Calculated properties

Sn2SiGe3N8 in Pm was studied in r2SCAN meta-GGA, where its formation energy equals -0.11 eV/atom.